DFT results

At the rev-vdW-DF2 level, Ru(C2H5)Cp(CO)2 adsorbed on Ru(0001) precovered with 7.5 H per nm² (periodic surface cell of 1.59 square nanometres) shows a nearest-neighbor distance from adsorbate Ru to surface Ru of 2.80 angstrom, a closest C(ads)–Ru(surf) contact of 2.10 angstrom, a closest O(ads)–Ru(surf) contact of 2.14 angstrom, a longest Ru-C bond length in the adsorbate of 2.37 angstrom, a length of the longest C-C bond within the adsorbed species of 1.51 angstrom and a C–O bond length in the adsorbate of 1.26 angstrom.